Ru(0001) surface with a 1/4 ML p(2×2) oxygen adlayer in hcp hollow sites, surface Ru atom (bonded to H and 9 Ru; 1.2 Å below the adsorbate-free surface's top heavy atom; one of 2 alike) beside intact adsorbed Hf(MeCp)2Me(OMe), 0.57 nm⁻² coverage | r²SCAN ΔSCF on r²SCAN+rVV10 geometries (remark: its lab check passed, but had no case like this; at best metastable, as a reacted form is lower) | Ru 3d5/2 core-level binding energy relative to EF (calibrated against one experimental peak) 279.52 eV | ruthenium 3d5/2 core-electron binding energy shift (ΔCEBE) from the same level in the substrate -0.47 eV | Ru 3d5/2 CLS in the initial-state approximation, relative to the substrate peak -0.42 eV | screening component of the substrate-referenced ruthenium 3d5/2 binding-energy shift -0.05 eV